{"formula": "InGaZnO4 (amorphous, low density, 4.75 g/cm³)", "case": "O atom (bonded to 2 In, 1 Ga and 1 Zn; 3.63 Å from the defect) at an O vacancy (charge +2; the missing O was bonded to 3 In and 1 Ga; nearest metals In at 2.0 Å, Ga at 2.2 Å, In at 2.4 Å, In at 2.8 Å and Zn at 3.5 Å)", "xc": "r²SCAN", "remark": "not checked against measurements; a learned potential made the glass; without the cell's charged background, about 0.2 eV higher per unit of positive charge; with the core hole its sign may differ", "initial-state oxygen 1s core-electron binding energy minus its mean value in the film without defects [eV]": 0.42, "initial-state O 1s core-level binding energy shift relative to the same atom in the defect-free structure [eV]": -0.10}
{"formula": "amorphous In-Ga-Zn oxide (In:Ga:Zn = 2:1:2)", "case": "O atom (bonded to 2 In and 1 Ga; 3.22 Å from the defect) at an O vacancy holding two H (charge +2; as one H on metal and a hydroxyl; the missing O was bonded to 2 In, 1 Ga and 1 Zn; nearest metals Zn at 1.9 Å, In at 2.2 Å, Ga at 2.4 Å, In at 2.6 Å and Zn at 3.2 Å)", "xc": "r²SCAN", "remark": "not checked against measurements; a learned potential made the glass; without the cell's charged background, about 0.2 eV higher per unit of positive charge; with the core hole its sign may differ", "initial-state oxygen 1s core-electron binding energy minus its mean value in the film without defects [eV]": -0.36, "initial-state O 1s core-level binding energy shift relative to the same atom in the defect-free structure [eV]": 0.10}
{"formula": "amorphous mixed oxide of indium, gallium and zinc in the atomic proportions 5:1:6", "case": "O atom (bonded to 2 In, 1 Ga and 1 Zn; 3.27 Å from the defect) at an O vacancy holding two H (charge +2; as one H on metal and a hydroxyl; the missing O was bonded to 2 In and 1 Ga; nearest metals Ga at 1.7 Å, In at 2.1 Å, Zn at 3.2 Å, In at 3.3 Å and Zn at 3.4 Å)", "xc": "r²SCAN", "remark": "not checked against measurements; a learned potential made the glass; without the cell's charged background, about 0.2 eV higher per unit of positive charge; with the core hole its sign may differ", "initial-state oxygen 1s core-electron binding energy minus its mean value in the film without defects [eV]": 0.29, "initial-state O 1s core-level binding energy shift relative to the same atom in the defect-free structure [eV]": -0.25}
{"formula": "amorphous mixed oxide of indium, gallium and zinc in the atomic proportions 1:1:2", "case": "O atom (bonded to 2 In, 1 Ga and 1 Zn; 3.76 Å from the defect) at interstitial H (charge -1; as H on metal; nearest metals Zn at 1.8 Å, In at 1.9 Å, Zn at 2.9 Å, Ga at 3.0 Å and Zn at 3.2 Å)", "xc": "r²SCAN", "remark": "not checked against measurements; a learned potential made the glass; usually not the lowest form at this charge; without the cell's charged background, about 0.2 eV higher per unit of positive charge; with the core hole its sign may differ", "initial-state oxygen 1s core-electron binding energy minus its mean value in the film without defects [eV]": -0.14, "initial-state O 1s core-level binding energy shift relative to the same atom in the defect-free structure [eV]": -0.11}
{"formula": "amorphous In-Ga mixed oxide with a molar In-to-Ga ratio of 1:5", "case": "O atom (bonded to 3 Ga; 3.14 Å from the defect) at interstitial H (charge -1; as H on metal; nearest metals Ga at 1.5 Å, Ga at 2.5 Å, In at 2.5 Å, Ga at 3.0 Å and Ga at 3.2 Å)", "xc": "r²SCAN", "remark": "not checked against measurements; a learned potential made the glass; usually not the lowest form at this charge; includes a lasting rearrangement of the glass; without the cell's charged background, about 0.2 eV higher per unit of positive charge; with the core hole its sign may differ", "initial-state oxygen 1s core-electron binding energy minus its mean value in the film without defects [eV]": -0.35, "initial-state O 1s core-level binding energy shift relative to the same atom in the defect-free structure [eV]": 0.01}
{"formula": "amorphous mixed oxide of indium, gallium and zinc in the atomic proportions 1:1:4", "case": "O atom (bonded to 1 In, 1 Ga and 1 Zn; 3.54 Å from the defect) at an O vacancy holding one H (charge -1; as H on metal; the missing O was bonded to 1 Ga and 2 Zn; nearest metals Ga at 1.9 Å, Zn at 2.0 Å, Zn at 2.5 Å, Zn at 3.5 Å and Zn at 3.6 Å)", "xc": "r²SCAN", "remark": "not checked against measurements; a learned potential made the glass; metals trap two of the electrons, and in HSE06 such forms are almost never as stable as charge +1; includes a lasting rearrangement of the glass; without the cell's charged background, about 0.2 eV higher per unit of positive charge; with the core hole its sign may differ", "initial-state oxygen 1s core-electron binding energy minus its mean value in the film without defects [eV]": -0.03, "initial-state O 1s core-level binding energy shift relative to the same atom in the defect-free structure [eV]": 0.17}
{"formula": "amorphous mixed oxide of indium, gallium and zinc in the atomic proportions 4:1:1", "case": "O atom (bonded to 3 In; 3.89 Å from the defect) at interstitial H (charge -1; as a hydroxyl; nearest metals Zn at 2.3 Å, In at 2.5 Å, In at 2.6 Å, In at 2.6 Å and In at 2.8 Å)", "xc": "r²SCAN", "remark": "not checked against measurements; a learned potential made the glass; it may ionize in a larger cell; metals trap two of the electrons, and in HSE06 such forms are almost never as stable as charge +1; without the cell's charged background, about 0.2 eV higher per unit of positive charge; with the core hole its sign may differ", "initial-state oxygen 1s core-electron binding energy minus its mean value in the film without defects [eV]": -0.36, "initial-state O 1s core-level binding energy shift relative to the same atom in the defect-free structure [eV]": 0.08}
{"formula": "amorphous mixed oxide of indium, gallium and zinc in the atomic proportions 1:2:1", "case": "O atom (bonded to 1 In, 2 Ga and 1 Zn; 2.41 Å from the defect) at interstitial H (charge -1; as H on metal; nearest metals Ga at 1.7 Å, In at 2.1 Å, In at 2.4 Å, Zn at 2.8 Å and In at 3.0 Å)", "xc": "r²SCAN", "remark": "not checked against measurements; a learned potential made the glass; usually not the lowest form at this charge; includes a lasting rearrangement of the glass; without the cell's charged background, about 0.2 eV higher per unit of positive charge; with the core hole its sign may differ", "initial-state oxygen 1s core-electron binding energy minus its mean value in the film without defects [eV]": 0.15, "initial-state O 1s core-level binding energy shift relative to the same atom in the defect-free structure [eV]": -0.01}